Computed values

solid Zr(C12H28N2Si2)2 (C12H28N2Si2 has SMILES C[Si](C)(C)[N-]C1CCCCC1[N-][Si](C)(C)C), P31 molecular crystal, primitive cell of 3 formula units by r²SCAN+rVV10//rev-vdW-DF2 (remark: the same calculation in rev-vdW-DF2 missed its lab check on differences between like compounds) → static sublimation energy (no vibrations) 146.1 kJ/mol, sublimation enthalpy at 298 K (estimated as the static energy minus 2RT) 141.2 kJ/mol
process 1/2 Ni2(C8H20O4Sb)4 (solid) → NiC16H40O8Sb2 (gas), molecular crystal, space group P-1, Z = 1 in the primitive cell by rev-vdW-DF2 (remark: this method missed its lab check on differences between like compounds; this functional's sublimation energies depend on the pseudopotentials) → static sublimation energy (no vibrations) 205.9 kJ/mol, sublimation enthalpy at 298 K (estimated as the static energy minus 2RT) 201.0 kJ/mol
CdI2 sublimation, structure: layered, space group: P3m1, formula units per primitive cell: 10 by PBE0-D4//rev-vdW-DF2 (remark: the same calculation in rev-vdW-DF2 missed its lab check on differences between like compounds) → static sublimation energy (no vibrations) 161.4 kJ/mol, sublimation enthalpy at 298 K (estimated as the static energy minus 2RT) 156.5 kJ/mol, D4 dispersion part of the static sublimation energy 88.1 kJ/mol
sublimation 1/2 In2(hmds)4Cl2(s) → InC12ClH36N2Si4(g), molecular crystal, space group P-1, Z = 2 in the primitive cell by r²SCAN-D4//rev-vdW-DF2 (remark: the same calculation in rev-vdW-DF2 missed its lab check on differences between like compounds) → static sublimation energy (no vibrations) 128.8 kJ/mol, sublimation enthalpy at 298 K (estimated as the static energy minus 2RT) 123.9 kJ/mol